compound & space group & system & method & remark & result & experimental value \\
\hline
Al$_2$PAs & P3m1, trigonal & applied [1$\bar{1}$00]–[0001] shear of +2.4% & LDA & - & hole effective mass m$_h$* harmonically averaged over directions 0.332 m_e; strain energy E$_s$ 1.363 meV atom⁻¹; shear stress τ 0.859 GPa & - \\
Hf3ZrO8 & P4/mmm & - & PBEsol & doubtful: it includes the strain energy of another functional's geometry & E$_f$ -3.61 eV/atom & - \\
TiTaNbC$_3$ & I4mm, tetragonal & ε$_{biax}$ = +1.6% in the (001) plane & PBEsol & - & atomic volume 10.9 A^3/atom & - \\
InGaS$_2$ & P4/mmm, tetragonal & - & RPBE & - & atomic volume 21.8 A^3/atom & - \\
CuCd & Pm-3m & - & PBEsol & without LO-TO splitting & highest phonon wavenumber at q = 0 (without LO–TO splitting) 169 cm-1 & - \\
SnPSe$_3$ & P2$_1$/c, monoclinic & -3% [100] uniaxial strain & mBJ & - & calculated lowest direct bandgap 1.727 eV & unstrained SnPSe3 (P21/c): band gap = 1.73 eV (single crystal) \\
MgZn$_3$S$_4$ & Pm, monoclinic & - & vdW-DF-C09 & doubtful: it includes the strain energy of another functional's geometry & E$_f$ -1.15 eV/atom & - \\
PbSrZr$_2$O$_6$ & Fm$\bar{3}$m, cubic & - & PBEsol & - & bulk modulus B 169 GPa & - \\
InGa$_2$AlO$_6$ & R3, rhombohedral & +1% [1$\bar{1}$00] uniaxial strain & r2SCAN & doubtful & hole effective mass m$_h$* harmonically averaged over directions 2.597 m_e & - \\
Hf$_2$ZrSiO$_8$ & Pmm2, orthorhombic & - & PBE & - & CBM effective mass 0.40 m_e & - \\
Ti2SiGe & P2/m & -2.4% uniaxial strain along [100] & PBE & - & min. optical phonon freq. at Γ (imag. as negative) 93.15 cm-1 & - \\
BaSrW$_2$O$_8$ & I$\bar{4}$, tetragonal & - & PBE & - & hole effective mass m$_h$* harmonically averaged over directions 2.650 m_e & - \\
In$_8$As$_5$Sb$_3$ & Pm, monoclinic & ε$_{biax}$ = +1.5% in the (100) plane & PET-OMat-S (machine-learned potential) & - & strain energy E$_s$ 3.743 meV atom⁻¹; average in-plane stress (σ$_{xx}$ + σ$_{yy}$)/2 (tensile > 0) 1.241 GPa & - \\
Ga2AlAs3 & P3m1 & -2.4% biaxial strain in the (10-10) plane, other dimensions held & HSE06 & - & calculated band gap 1.60 eV & - \\
B$_6$N$_5$As & R32, rhombohedral & under 4.5 GPa & LDA & - & calculated lowest direct bandgap 1.643 eV & - \\
In$_2$GaAlO$_6$ & P$\bar{6}$m2, hexagonal & ε$_{biax}$ = -1% in the (0001) plane & HSE06 & - & calculated band gap 3.32 eV & - \\